First-principles data

| compound | space group | case | functional | result |
|---|---|---|---|---|
| ordered Sc0.5Al0.5N | No. 166 | - | DFT-PBEsol | lowest Γ-point phonon frequency excluding acoustic modes (imaginary reported as negative) 217.1 cm⁻¹; direction-averaged optical dielectric constant 8.111 |
| ordered Si0.25Ge0.75O2 | No. 71 | -2% equibiaxial strain in (001) | DFT-PBE | hole conductivity effective mass (directional harmonic mean) 1.292 m0; strain energy 16.73 meV per atom; mean biaxial stress (tension positive) -14.47 GPa |